{"formula": "α-cristobalite SiO₂(101) slab bearing 4.9 single silanols (≡Si-OH) per square nanometer of surface", "case": "band of the Ti-O stretch of O bonded to Hf and Ti (one mode per cell) at the reacting site after the step Hf-O-H* + Ti(OMe)4 → Hf-O-Ti(OMe)3* + MeOH (earlier: HfCl4 binds at O-H and loses Cl as HCl, then H2O replaces the grafted group's Cl with OH, releasing HCl (three times)), cell area 1.6 nm²", "xc": "PBEsol", "remark": "not checked against measurements; the product may have lower forms; less sure, as it couples to atoms that were held; rough, from few k-points", "IR intensity per cell summed over both in-plane directions [km/mol]": 340}